First-principles data

ScZrRu2 (Fm-3m) by r2SCAN -> density of states at the Fermi energy 0.39 per eV per atom
Nb2FeGe2 (C2/m, #12) by r2SCAN -> density of states at the Fermi energy 0.42 per eV per atom
NbFe4B2 (Cmmm, #65) by r2SCAN -> density of states at the Fermi energy 0.36 per eV per atom
Zr5AlSn3 (P63/mcm, #193) by r2SCAN -> density of states at the Fermi energy 0.64 per eV per atom
Ti5PtSb3 (P63/mcm, #193) by r2SCAN -> density of states at the Fermi energy 0.59 per eV per atom
Ta4CoAl (P4/mcc, #124) by r2SCAN -> density of states at the Fermi energy 0.89 per eV per atom
Ca2Au4InGe3 (P-4m2, #115) by r2SCAN -> density of states at the Fermi energy 0.36 per eV per atom
MnVS4 (P2/m) by r²SCAN+rVV10 -> density of states at the Fermi energy 0.25 per eV per atom
Y4SnTe2S (Imma) by r²SCAN+rVV10 -> density of states at the Fermi energy 0.38 per eV per atom
TiV6Mo5 (Cmmm, #65) by r2SCAN -> density of states at the Fermi energy 0.89 per eV per atom
CaMg6Ag4 (P-6m2) by r2SCAN -> density of states at the Fermi energy 0.43 per eV per atom
Rh5SnP (P4/mmm, #123) by r2SCAN -> density of states at the Fermi energy 0.72 per eV per atom
La2CoGaC (P4/mmm) by r2SCAN -> density of states at the Fermi energy 0.45 per eV per atom
La3RuAg (P-1, #2) by r2SCAN -> density of states at the Fermi energy 0.76 per eV per atom
SrPd2Ga2 (P4/nmm) by r2SCAN -> density of states at the Fermi energy 0.48 per eV per atom
Ag2AuF6 (P21/c, #14) by r2SCAN -> density of states at the Fermi energy 0.15 per eV per atom
CaBi3 (P-1, #2) by r²SCAN+rVV10 -> density of states at the Fermi energy 0.29 per eV per atom
SrMg5Cu2 (Immm, #71) by r2SCAN -> density of states at the Fermi energy 0.51 per eV per atom
LaPt2InSi (P4/nmm, #129) by r2SCAN -> density of states at the Fermi energy 0.60 per eV per atom
Dy2Rh3Ge5 (Ibam, #72) by r2SCAN -> density of states at the Fermi energy 0.45 per eV per atom
PdPtAg2 (P63/mmc, #194) by r2SCAN -> density of states at the Fermi energy 0.43 per eV per atom
Mg3Ni2AuIn3 (P-62m) by r2SCAN -> density of states at the Fermi energy 0.26 per eV per atom
Mn4AuS8 (F-43m, #216) by r2SCAN -> density of states at the Fermi energy 0.35 per eV per atom
AgAu7Zn2 (I4/mmm, #139) by r2SCAN -> density of states at the Fermi energy 0.26 per eV per atom